Computed values

With DFT (PBE), we obtain for CuInCl4 (R-3m) (remark: doubtful: it includes the strain energy of another functional's geometry) a formation enthalpy of -0.66 eV per atom. With WC, we obtain for TiSiO4 (P2) (remark: doubtful: it includes the strain energy of another functional's geometry) a formation enthalpy of -2.92 eV per atom. With MACE-MPA-0 (machine-learned potential), we obtain for Fe3NiB4 (Cm) a formation enthalpy of -0.32 eV per atom. With vdW-DF, we obtain for Ba2SrZrTi2O9 (Cmmm) a formation enthalpy of -3.48 eV per atom. With PBE+U, we obtain for ScNi2O4 (P-1) a formation enthalpy of -1.91 eV per atom. With DFT (PBEsol), we obtain for LaAgOS (P3m1) a formation enthalpy of -1.77 eV per atom. Calculations on InAlN2 (P3m1) with DFT (PBEsol) (remark: doubtful: it includes the strain energy of another functional's geometry) yield a formation enthalpy of -0.62 eV per atom. When ZrO2 (monoclinic, P21/c) is measured, the formation enthalpy is -1094.8 kJ/mol (298 K). With DFT (PBEsol), we obtain for tetragonal ZrO2 a formation enthalpy of -3.53 eV per atom. Calculations on TiV2NbO8 (Pm) with r2SCAN meta-GGA (remark: doubtful: it includes the strain energy of another functional's geometry) yield a formation enthalpy of -2.82 eV per atom. With PBEsol+D3(BJ), we obtain for In4SeS3 (P3m1) (remark: doubtful: it includes the strain energy of another functional's geometry) a formation enthalpy of -0.54 eV per atom. Calculations on AuAlSSe (Cc) with r2SCAN meta-GGA yield a formation enthalpy of -0.72 eV per atom. With r2SCAN meta-GGA, we obtain for HfTiSSe3 (P3m1) (remark: doubtful: it includes the strain energy of another functional's geometry) a formation enthalpy of -1.43 eV per atom. With DFT (PBE), we obtain for SiSn (Cm) a formation enthalpy of 0.13 eV per atom. With PET-MAD-S 1.6 (machine-learned potential), we obtain for SnAs2Se4 (I-4m2) a formation enthalpy of -0.03 eV per atom. With PET-OMAD-S (machine-learned potential), we obtain for In5GaBi6 (P-4m2) a formation enthalpy of 0.00 eV per atom. With DFT (PBEsol), we obtain for Mn3Ru3Sn2 (P4mm) a formation enthalpy of 0.18 eV per atom. Calculations on NaLiNi2O3 (P212121) with PBE+U yield a formation enthalpy of -1.37 eV per atom. Calculations on YLuO3 (P3m1) with SevenNet-l3i5+D3(BJ) (machine-learned potential) yield a formation enthalpy of -3.65 eV per atom. Calculations on Cd3MgS2Se2 (Cmm2) with r2SCAN meta-GGA yield a formation enthalpy of -0.98 eV per atom. Calculations on MnCo3PbSn3 (R3) with optB88-vdW (remark: doubtful: it includes the strain energy of another functional's geometry) yield a formation enthalpy of 0.26 eV per atom. Calculations on Ta2S3Se (P3m1) with DFT-LDA yield a formation enthalpy of -1.14 eV per atom. Calculations on SnGeTe2 (R-3m) with PET-MAD-S 1.6 (machine-learned potential) yield a formation enthalpy of -0.14 eV per atom. Calculations on Ta4S3Se5 (Pm) with optB88-vdW (remark: doubtful: it includes the strain energy of another functional's geometry) yield a formation enthalpy of -1.00 eV per atom. With DFT (PBE), we obtain for LaFeCrO4 (R3m) a formation enthalpy of -2.07 eV per atom.